Calculated properties

At the r2SCAN with a full core hole level, an O atom (neighbours Ga at 1.90 Å (which has 4 O), Ga at 2.06 Å (5 O), In at 2.17 Å (5 O), In at 2.27 Å (5 O); 3.26 Å from the defect) at an O vacancy (charge +2; the missing O was bonded to 1 In, 1 Ga and 2 Zn; nearest metals Zn at 2.1 Å, Zn at 2.2 Å, Ga at 2.2 Å, In at 2.3 Å and Ga at 2.9 Å) in a-InGaZnO₄ model prepared by cooling at 3 K/ps (remark: such values missed their lab check; a learned potential made the glass) shows a defect-induced shift of the same atom's O K-edge onset of 0.48 eV and an O K-edge NEXAFS centroid shift referenced to the same atom without the defect of 0.16 eV.